Calculated properties

Crystal  Space group  Case  Theory  Remark  Result  measured
LiBe2AlGe4S8Cl8  C2, No. 5  -  r2SCAN meta-GGA  -  incompressibility 10 GPa  -
Na6VPS8  P-4, No. 81  -  HSE06 hybrid DFT  -  formation energy per atom -1.06 eV/atom  -
orthorhombic LaTaO4  -  -  HSE06 hybrid DFT  -  computed band gap 4.95 eV  -
Ca2AlGeO6 (11-1)  P2_1/c, No. 14  -  r2SCAN+rVV10  -  surface energy 1.25 J m-2  -
NaBa2GaSe4  Pnma, No. 62  -  r2SCAN meta-GGA  -  cell volume per atom 30.3 Å3/atom  -
Ag2BeSiTeSe3  P1  -  r2SCAN meta-GGA  -  computed direct gap E_g^dir 1.71 eV  -
Na2ScIn3Te6  P-3m1  -  r2SCAN+rVV10  -  shear modulus G 22 GPa; Young modulus 56 GPa  -
Cu3Ti3O8  C2/m, No. 12  -  r2SCAN+U  the magnetic order is undecided  maximum local moment m_max 0.70 μB; magnetization 0.05 T; magnetic energy difference ΔE = E_other − E_FM (lowest-energy other order) -0.6 meV per magnetic atom  -
LiAl7  Fm-3m, No. 225  -  r2SCAN meta-GGA  -  electrical resistivity at 300 K 4.8 μΩ·cm  -
CaGe2As2  R-3m, No. 166  -  HSE06+D3  -  computed band gap 0.00 eV  -
NaAgSnS3  Cc, No. 9  -  r2SCAN meta-GGA  -  incompressibility 38 GPa  -
CdZnSn2GeTe5  R3m  -  r2SCAN, on the structure from r2SCANh  -  optical relative permittivity at the r²SCAN level 17.70  -
Ag2ZnSiTe4  I-4, No. 82  temperature: 300  r2SCAN meta-GGA  -  largest principal value of the r2SCAN BTE lattice thermal conductivity tensor at 300 K 1.29 W/m·K; isotopically pure average lattice thermal conductivity at 300 K (r2SCAN, BTE) 1.28 W/m·K; 4ph scattering rate Γ_4ph normalised by the total rate for heat-carrying modes at 300 K (BTE with r2SCAN force constants) 23.0 %; Λ at κ_cum/κ_L = 0.5 (r2SCAN phonon BTE, 300 K) 59.8 nm; lattice thermal conductivity along the a axis at 300 K from the Boltzmann transport equation with r2SCAN 1.29 W/m·K; lattice thermal conductivity along the b axis at 300 K (BTE, r2SCAN) 1.29 W/m·K  -
Lu2CrSbO7  C2/c, No. 15  temperature: 300  Boltzmann equation in PET-OMat, on a structure that the potential relaxed and DFT didn't  without scattering by spins  κ_L along b at 300 K (BTE, MLIP) 2.28 W/m·K; κ_L along c at 300 K (MLIP-BTE) 2.61 W/m·K  -
Sn3As4  I-42m  -  HSE06 hybrid DFT  -  computed direct gap E_g^dir 0.59 eV  -
Ba2Sr2NiCrOs2O12  R-3m, No. 166  -  r2SCAN meta-GGA  -  maximum local moment m_max 2.19 μB; magnetization 0.19 T; magnitude of the spin polarization at the Fermi level 100 %; magnetic energy difference ΔE = E_other − E_FM (lowest-energy other order) -132 meV per magnetic atom  -
Ca3MgB8O16  P2_1, No. 4  -  r2SCAN meta-GGA  -  net magnetization 0.00 Bohr magnetons per atom  -
BaTiTeO6  Pmc2_1, No. 26  -  r2SCAN+rVV10  -  cell volume per atom 12.9 Å3/atom  -
OsIr2ZnGa2Ge2 (012)  Pnn2, No. 34  -  r2SCAN meta-GGA  may be polar  surface energy 1.85 J m-2  -
α-Ta3Ge (210)  -  -  r2SCAN meta-GGA  -  surface energy 2.47 J m-2  -
Na4Ca2N  P-3m1  -  phonons alone in r2SCAN, at 300 K  -  mean free path of conduction electrons at 300 K with the r2SCAN meta-GGA 33.8 nm  -
Pb4GeTe5  R3m, No. 160  -  r2SCAN meta-GGA  -  crystal density 7.64 g/cc; energy above the lowest-energy combination of other phases 30 meV per atom; cohesive energy 3.04 eV/atom  -
2H-NbS2  -  -  r2SCAN+rVV10  -  formation energy per atom -1.23 eV/atom  NbS2 (phase not stated): formation enthalpy -356 kJ/mol (298.15 K)
ZnAlON  Pmc2_1, No. 26  -  r2SCANh  without LO-TO splitting  highest Γ-point phonon frequency 786 cm-1  -